Simulation summary

Ag₂Cl₃Na (space group I4/mmm, No. 139) by DFT-r2SCAN → lattice parameter along the a axis 3.933 angstrom, length of lattice vector c 16.68 angstrom
As₄In₇P₂Sb (space group Cm, No. 8) by DFT-r2SCAN → lattice parameter along the a axis 7.486 angstrom, b-axis lattice constant 4.318 angstrom, length of lattice vector c 24.92 angstrom
Ag5Sn (space group R32), Pb substituting for Sn, 12.5% Pb by DFT-r2SCAN → lattice parameter along the a axis 5.123 angstrom, length of lattice vector c 14.52 angstrom, average distance from the dopant site to its 12 nearest neighbors 3.000 angstrom, volume change per atom 0.577 %
InIr₂W (space group P4/mmm, No. 123), lead at the indium position, 1 in 8 by DFT-r2SCAN → lattice parameter along the a axis 2.871 angstrom, length of lattice vector c 7.741 angstrom, average distance from the dopant site to its 12 nearest neighbors 2.912 angstrom, volume change per atom 0.754 %
ordered AlP₀.₅As₀.₅ (space group P4̄m2, No. 115), tellurium at the arsenic position, 12.5% Te by DFT-r2SCAN → lattice parameter along the a axis 3.965 angstrom, length of lattice vector c 11.14 angstrom, average distance from the dopant site to its 4 nearest neighbors 2.687 angstrom, volume change per atom 1.199 %
TiV2C2 (space group Immm) by DFT-r2SCAN → lattice parameter along the a axis 2.997 angstrom, b-axis lattice constant 4.007 angstrom, length of lattice vector c 9.202 angstrom
Co₅Ir₄ (space group I4/mmm, No. 139) by DFT-PBEsol → lattice parameter along the a axis 7.750 angstrom, length of lattice vector c 3.610 angstrom, calculated density 16.29 g/cm³, mean NN distance 2.547 angstrom, average distance between Co and its 12 nearest neighbours 2.569 angstrom
ordered CuIn₀.₅Al₀.₅Te₂ (space group I4̄2m, No. 121) by DFT-HSE06 → lattice parameter along the a axis 6.141 angstrom, length of lattice vector c 12.32 angstrom